First-principles data

Crystal & Symmetry & Case & Functional & Lowest optical-branch frequency at the BZ center (negative for an imaginary mode) [cm-1] \\
\hline
cubic ScPtCuAl & F-43m, no. 216 & - & PET-OMat-S (machine-learned potential) & 79.64 \\
tetragonal Nb7Cr & I4/mmm, no. 139 & - & MACE-MPA-0 (machine-learned potential) & 116.4 \\
rhombohedral Mg5BeSSe5 & R3, no. 146 & - & r2SCAN & 65.82 \\
tetragonal La2Li3AlSn4 & P-4m2, no. 115 & - & PET-OMAD-S (machine-learned potential) & 54.23 \\
trigonal Ba2CaTe3 & P-3m1, no. 164 & - & SevenNet-0+D3(BJ) (machine-learned potential) & 53.20 \\
tetragonal Cs2US4 & I4/mmm, no. 139 & - & GAM & 47.75 \\
cubic La6InSe8 & Fm-3m, no. 225 & - & PET-OMat-S (machine-learned potential) & 41.76 \\
tetragonal silver zinc tin sulfide & P-42c, no. 112 & - & MACE-MPA-0 (machine-learned potential) & 37.72 \\
tetragonal Ba3Tb2O5Cl2 & I4/mmm, no. 139 & - & SevenNet-l3i5 (machine-learned potential) & -61.02 \\
cubic LiAu2 & Fd-3m, no. 227 & on the lattice of LiPt2 & SevenNet-0 (machine-learned potential) & -45.59 \\
monoclinic C7H4F2Se & P2_1/m, no. 11 & at 0.5 GPa & rVV10 & 23.32 \\
orthorhombic HfTi3C2N2 & Pmmm, no. 47 & - & MACE-MPA-0 (machine-learned potential) & 151.5 \\